Computed values

A neutral sodium monovacancy (V_Na) in NaTiO2 in R3m, no. 160 (28-atom cell, chemical potentials of the pure elements) was studied in DFT (PBEsol), where its energy of formation equals -0.1 eV.
Within PBE+D3, the (110) surface of AlN in F-43m (9.3 Å film) (remark: doubtful: it includes the strain energy of another functional's geometry) is found to have a surface energy of 2.6 J/m2.